DFT results

Ti₂Al₅Si [P4/mmm, #123] by GGA-PBE => modulus of elasticity in shear 91 GPa, Young's modulus 214 GPa
Ta₆GaSn [Pm3̄, #200] by GGA-PBE => modulus of elasticity in shear 26 GPa, Young's modulus 74 GPa
K₂NaPuF₈ [I4/mmm, #139] by r²SCAN => modulus of elasticity in shear 18 GPa, Young's modulus 46 GPa
V₇B₆S₆ [R3̄, #148] by GGA-PBE => modulus of elasticity in shear 111 GPa, Young's modulus 262 GPa
K2Cr(BO3)2 [R-3m] by r2SCAN+rVV10 => modulus of elasticity in shear 34.5 GPa, Young's modulus 92.5 GPa
UMo₂B₆ [Immm, #71] by r²SCAN => modulus of elasticity in shear 183 GPa, Young's modulus 441 GPa
Mn₃GeC [Pm3̄m, #221] by r²SCAN => modulus of elasticity in shear 62 GPa, Young's modulus 154 GPa
UGeSe [P4/nmm, #129] by r²SCAN => modulus of elasticity in shear 52.5 GPa, Young's modulus 130 GPa
CeThN₂ [P4/nmm, #129] by r²SCAN => modulus of elasticity in shear 86.2 GPa, Young's modulus 218 GPa
PtAu₇In₂ [Amm2, #38], spin polarization neglected by r²SCAN => modulus of elasticity in shear 22 GPa, Young's modulus 62 GPa
NaMo₂O₄ [Pnma, #62] by r2SCAN+rVV10 => modulus of elasticity in shear 110 GPa, Young's modulus 274 GPa
NiCdSb₂ [P3̄m1, #164], spin polarization neglected by r²SCAN => modulus of elasticity in shear 28 GPa, Young's modulus 75 GPa